DFT results

formula	symmetry	system	functional	result
Zn5In4N6	R-3m	-	HSE06 hybrid DFT	calculated least direct gap 0.81 eV
GeTa52Se27	I4	-	r2SCAN+D4	volume 24.9 Å³ per atom
BaO	P63/mmc	-	r2SCAN meta-GGA	electrons' distance to the next band at their edge 2.63 eV; holes' least distance to the next band, among the states near their edge 0.16 eV; hole mass in the lightest direction 1.12 mₑ; hole mass in the heaviest direction 1.70 mₑ; distance from the holes' edge to the other spin's 0.00 eV; holes' distance to the next band at their edge 0.53 eV
LiBiMg7Sn3O16	P1	-	HSE06 hybrid DFT	calculated band gap 3.05 eV
LiCuAl	P3m1	-	DFT (PBEsol)	energy of formation -0.23 eV per atom
half-Heusler FeTiTe	-	(110) face	RPBE	adsorption energy of H by RPBE -0.92 eV
Li2MnHfO4	P4_122	(110) face	r2SCAN+U	surface energy 0.93 J/m²
Zn3CoSe4	Pmc21	-	r2SCAN meta-GGA	energy of formation -0.70 eV per atom
Pt2TlIn	P-6m2	-	r2SCAN meta-GGA	net moment 0.00 μB per atom
Ca3Pb3Bi6Te16	R-3m	-	r2SCAN meta-GGA	volume 35.0 Å³ per atom
ordered Ge0.5Si0.5O2	C2	-	r2SCAN meta-GGA	density 3.40 g/cm³; energy above competing phases 54 meV/atom; cohesive energy 5.68 eV/atom
GeAsS3F	C2/m	-	r2SCAN+rVV10	shear modulus 11 GPa; Young's modulus 29 GPa
LiTlIn2Se4	R-3m	-	r2SCAN+rVV10	density 6.56 g/cm³; energy above competing phases 26 meV/atom; cohesive energy 3.33 eV/atom
Zr8Co7Bi8	F-43m	-	r2SCAN meta-GGA	volume 20.4 Å³ per atom
Li2TlCa4InO8	P4mm	-	r2SCAN+rVV10	energy of formation -2.38 eV per atom
Li2CaO2	P6_3/mmc	-	r2SCAN meta-GGA	volume 10.4 Å³ per atom
TiRe5N3	P63mc	neutral N vacancy, N-rich	r2SCAN meta-GGA	defect formation energy 0.76 eV
Fe2Pt	C2/m	-	r2SCAN meta-GGA	largest atomic moment 3.21 μB; magnetisation 1.90 T; size of the spin polarisation at Fermi level 55 %; lead of parallel spins over the best other order 22 meV per magnetic atom
SrLaZnTaO6	P2_1	(100) face	r2SCAN meta-GGA	ionization potential 6.02 eV
Ti7MoN8	P4/mmm	-	r2SCAN meta-GGA	volume 9.6 Å³ per atom
Li2Al2GeTe6	I-42d	-	r2SCAN meta-GGA	electronic permittivity by r2SCAN 7.24
MnFe4NSe4	P2/c	-	r2SCAN meta-GGA	net moment 0.00 μB per atom
ScZr4N	C2/c	-	r2SCAN meta-GGA	energy of formation -0.67 eV per atom
SrLaPd2	Pmmn	-	r2SCAN meta-GGA	volume 26.6 Å³ per atom
Zr8N9	P-3m1	-	r2SCAN meta-GGA	bulk modulus 237 GPa
Ta2RuOs	Fm-3m	(221) face	r2SCAN+rVV10	work function 4.17 eV
Y3Hf3TiN8	R-3m	-	r2SCAN meta-GGA	bulk modulus 208 GPa
Ge2SiO6	P42/mnm	-	r2SCAN meta-GGA	electronic permittivity by r2SCAN 3.74
Rh2TiAl	I4/mmm	-	r2SCAN meta-GGA	bulk modulus 215 GPa
Zr2PdPt6Au	C2/m	-	DFT (PBEsol)	density 17.26 g/cm³; states at Fermi level 0.42 per eV per atom
Li13Ag3Co16C64O64	R3m	-	r2SCAN meta-GGA	calculated band gap 2.14 eV
ordered Mg0.5Cd0.5Te0.75Se0.25	C2	-	r2SCAN+rVV10	calculated least direct gap 1.96 eV